First-principles data

Calculations on TlAlPAs (P3m1) with PBE+D3(BJ) yield a calculated energy separation between the highest filled and lowest empty states of 0.000 eV. With PBE, we obtain for VNbO5 (P2/m) a formation energy per atom of -2.4 eV/atom. Calculations on a (110) film of NiPt (about 8 Å thick ({100} on the underlying cubic axes)) with PBEsol yield a magnetic moment per atom of 0.5 μ_B/atom. With PBE, we obtain for the TaSi3C4(11-20) surface (P3m1) (6.3 Å slab) (remark: doubtful: it includes the strain energy of another functional's geometry) a surface energy per unit area of 2.1 J m-2. Calculations on a substitutional selenium impurity at the sulfur site (next to 1 Mo and 2 W) in a sheet of WMoS4 (substituted fraction x = 1/24) with PBEsol yield an a-axis length of 3.149 Å, a lattice parameter b of 5.454 Å, a thickness between the outermost atoms of 3.311 Å, a mean dopant-site bond length (CN = 3) of 2.522 Å and a change in the in-plane area per atom of 0.306 %. Calculations on the Ta2RuCo(110) surface (P4/mmm) (4.3 Å slab) with r²SCAN (remark: doubtful: it includes the strain energy of another functional's geometry) yield a surface energy per unit area of 2.5 J m-2. With PBE+D3(BJ), we obtain for a two-dimensional (2D) nanosheet of SnCuO2 (P4mm) (thickness 1 layer) an energy of cleavage of 0.4 J m-2. Calculations on a substitutional copper impurity at the magnesium site in periclase (MgO) (substituted fraction x = 1/16) with WC (remark: doubtful: it includes the strain energy of another functional's geometry) yield an energy of substitution of 5.1 eV. With HSE06@PBE, we obtain for the rutile-type SiO2(100) surface (8.5 Å slab) an electron affinity (EA) of 3.5 eV. As measured, SiO2 (amorphous) has an electron affinity of 0.9 eV (300 K, approximate). Calculations on the WMo2(100) surface (Fmmm) (6.3 Å slab) with MACE-MPA-0 (machine-learned potential) yield a surface energy per unit area of 3.5 J m-2. Calculations on a film with its surfaces parallel to the (100) planes of TiSi (≈10 Å thick, Si → C substitution at the outermost Si sites) with PBE yield a vacuum work function of 2.7 eV. Calculations on the InBNP(11-20) surface (P3m1) (5.1 Å slab) with HSE03 yield an electron affinity (EA) of 4.4 eV. Calculations on Ga2Al3P5 (Cm) with PBEsol yield a formation energy per atom of -0.5 eV/atom. Calculations on a substitutional bismuth impurity at the silicon site (site 1 of 2) in BaSrSi4 (P-3m1) (substituted fraction x = 1/16) with PBE yield an a-axis length of 4.091 Å, a lattice parameter c of 10.56 Å, a mean dopant-site bond length (CN = 3) of 2.772 Å and a relative change in volume per atom of 3.938 %. With PBEsol, we obtain for Al substituting for Zn in ZnZrO3 (R3c) (1 in 8) (remark: doubtful) an energy of substitution of -1.5 eV. With PBE, we obtain for KFeSe2 (C2/c) (remark: not the ground state) a magnetic moment per atom of 0.7 μ_B/atom. Calculations on the IrCu(110) surface (P4/mmm) (11.3 Å slab) with PBEsol yield an avg. NN distance r_NN of 2.588 Å, a slab thickness between the outermost nuclei of 9.368 Å and a shortest nearest-neighbor distance of 2.563 Å. With rev-vdW-DF2, we obtain for ScNbSe4 (P2/m) a lowest optical-branch frequency at the BZ center (negative for an imaginary mode) of -64.61 cm^-1. Calculations on a neutral nitrogen vacancy (site 3 of 3) in Hf3Zr2N5 (C2/m) (periodic cell with 30 atoms) with r²SCAN yield an electronic DOS in a window of about ±0.4 eV centered on the Fermi energy of 0.326 states/eV per atom. With PBEsol, we obtain for the Nb2CN(001) surface (Pmmn) (18.8 Å slab) a vacuum work function of 3.5 eV. Calculations on P substituting for Te (next to 3 Pd) in PdPtTe2 (R3m) (1 in 14) with PBE+D3(BJ) yield an a-axis length of 3.961 Å, a lattice parameter c of 19.27 Å, a mean dopant-site bond length (CN = 3) of 2.319 Å and a relative change in volume per atom of -1.777 %. Calculations on CaF2-type CoSi2 with PBEsol yield an electronic DOS in a window of about ±0.2 eV centered on the Fermi energy of 0.339 states/eV per atom and a mean Fermi speed of 7.552 10⁵ m/s. With PBE+D3(BJ), we obtain for a two-dimensional (2D) nanosheet of NbSSe (R3m) (2L) an avg. NN distance r_NN of 2.507 Å, a thickness between the outermost atoms of 9.311 Å and an avg. interlayer spacing of 6.066 Å. Calculations on HfTiSi3Ge (Cm) with optB88-vdW yield an electronic DOS in a window of about ±0.4 eV centered on the Fermi energy of 0.307 states/eV per atom. Calculations on a two-dimensional (2D) nanosheet of Sb2OTe2 (C2/m) (2L) with HSEsol yield a calculated smallest direct gap of 0.800 eV. With AM05, we obtain for a neutral tantalum antisite on the silicon site (next to 4 Mo, 5 Si and 1 Ta) in TaWMo2Si8 (Pmmm) (relative to the pure elements, supercell of 24 atoms) (remark: doubtful: it includes the strain energy of another functional's geometry) a defect formation enthalpy ΔH_f of 2.5 eV. With LDA, we obtain for Cd substituting for In (11-fold site) in Ni2In3 (P-3m1) (1 in 18) (remark: doubtful: it includes the strain energy of another functional's geometry) an energy of substitution of 0.3 eV. With PBEsol, we obtain for In4AlAs5 (Cm) (remark: doubtful: it includes the strain energy of another functional's geometry) a formation energy per atom of -0.2 eV/atom. Calculations on the AgLiCl2(10-10) surface (R-3m) (5.4 Å slab) with PBE (remark: doubtful: it includes the strain energy of another functional's geometry) yield a surface energy per unit area of 0.3 J m-2. With optB86b-vdW, we obtain for a two-dimensional (2D) nanosheet of SbVSe4 (P2/m) (thickness 1 layer) a magnetic moment per atom of 0.1 μ_B/atom. With PBE, we obtain for ScInN2 (Pmmn) an average electron effective mass of 0.94 m_0. With PBEsol, we obtain for the CuZnS4(001) surface (P2_1/c) (11.9 Å slab) a vacuum work function of 5.1 eV.